Calculated properties

[r2SCAN meta-GGA] orthorhombic AlGeAsO6 (space group Pmn21): shear modulus = 131 GPa, Young's modulus = 324 GPa
[DFT (PBEsol)] orthorhombic Ca5Y4Ge10 (space group Cmmm): shear modulus = 43 GPa, Young's modulus = 106 GPa
[r²SCAN+rVV10] LiZnGaSi3S3 (space group C2/m): shear modulus = 34 GPa, Young's modulus = 87 GPa
[r2SCAN meta-GGA] Nb4IrB4 (space group Immm): shear modulus = 154 GPa, Young's modulus = 389 GPa
[r2SCAN meta-GGA] tetragonal Ir2AgP2Br (space group I4/mmm): shear modulus = 36 GPa, Young's modulus = 95 GPa
[r2SCAN meta-GGA] rhombohedral Ca2Ru3O8 (space group R3m): shear modulus = 49 GPa, Young's modulus = 131 GPa
[r2SCAN meta-GGA] monoclinic Hf3Ti3C2N3 (space group Cm): shear modulus = 155 GPa, Young's modulus = 379 GPa
[r²SCAN+rVV10] trigonal SrNiCu (space group P-3m1): shear modulus = 7 GPa, Young's modulus = 19 GPa
[r2SCAN meta-GGA] monoclinic CaV2O6 (space group C2/m): shear modulus = 29 GPa, Young's modulus = 68 GPa
[r2SCAN meta-GGA] triclinic Ba7Bi2V6O25 (space group P1): shear modulus = 31 GPa, Young's modulus = 81 GPa
[r²SCAN+rVV10] triclinic Nb3VO6(SO4)4 (space group P-1): shear modulus = 19 GPa, Young's modulus = 47 GPa
[r2SCAN meta-GGA] rhombohedral ZrTiC2 (space group R-3m): shear modulus = 175 GPa, Young's modulus = 423 GPa
[r²SCAN+rVV10] triclinic Y8O7(O2)5 (space group P-1): shear modulus = 62 GPa, Young's modulus = 165 GPa
[r²SCAN+rVV10] monoclinic Ac2MgHfTe6 (space group P21/c): shear modulus = 29 GPa, Young's modulus = 75 GPa
[r²SCAN+rVV10] orthorhombic SrZnO2 (space group Pnma): shear modulus = 55 GPa, Young's modulus = 141 GPa
[r2SCAN meta-GGA] Ca2Zr3O8 (space group C2/m): shear modulus = 52 GPa, Young's modulus = 136 GPa